Computed values

LaYO$_3$ [Ibca, orthorhombic], neutral missing Y atom (VY), 8e site (0, 0.25, 0.28), under Y-rich conditions | DFT (r2SCAN) | unrelaxed formation energy: 15.65 eV | change of net moment: 1 μB
SrIrIn$_2$ (001) surface [Cmcm, orthorhombic], outermost layer In, subsurface SrIr | DFT (r2SCAN) | tensile surface stress averaged over directions: 0.9 N/m
orthorhombic Si$_2$N$_2$O, diffusion of interstitial B, 3+ charge state | hybrid DFT (HSE06) (remark: this method missed its lab check) | migration barrier (along [0 0 1]): 1.59 eV
ZnBe$_2$S$_3$ [Fdd2, orthorhombic], antisite S on the Zn sublattice (SZn) | r2SCAN with HSE06 band edges | transition level above valence band (-1/-2): 2.40 eV | transition level below conduction band (-1/-2): 1.70 eV